Simulation summary

Within PBE, GaAl₂PAs₂ (P3m1, #156) is found to have an E_form of -0.5 eV atom⁻¹.